DFT results

With r²SCAN on HSE06 geometries, we obtain for a nitrogen self-interstitial in wurtzite AlN (charge +1, spin 1, about Cs symmetry, nucleus: Al with 4 N at 1.86 to 1.90 Å, 4.43 Å from the atom with the most spin, mean of 2 alike) (remark: the isotropic part lacks core polarization) an isotropic ²⁷Al hyperfine coupling a of 3.28 MHz and an axial ²⁷Al hyperfine coupling b (A∥ = a + 2b) of 0.54 MHz.

With hybrid DFT (HSE06), we obtain for Ge on Al's site next to a vacancy of Al in α-Al2O3 (R-3c) (charge +1, spin 3/2, about C3 symmetry, nucleus: Al with 6 O at 1.82 to 2.00 Å, 1.93 Å from the atom with the most spin, mean of 3 alike) (remark: a state with opposed spins is lower; the ground state is unsure; the isotropic part lacks core polarization) an isotropic ²⁷Al hyperfine coupling a of -8.21 MHz and an axial ²⁷Al hyperfine coupling b (A∥ = a + 2b) of 0.47 MHz.